Simulation summary

At the r²SCAN+SOC level, conduction electrons in trisodium borate (No. 14) shows a Seebeck coefficient S at T = 900 K and doping concentration 1e+18 cm⁻³ of -551 μV/K, a Seebeck coefficient S at T = 900 K and doping concentration 1e+19 cm⁻³ of -354 μV/K and a Seebeck coefficient S at T = 900 K and doping concentration 1e+20 cm⁻³ of -170 μV/K.
At the r2SCAN level, zinc tantalate (No. 150) (evaluated at temperature T = 300 K) shows a frequency at 50% cumulative lattice thermal conductivity for 100 nm grains of 70 cm^-1 and a frequency at 90% cumulative lattice thermal conductivity for 100 nm grains of 236 cm^-1.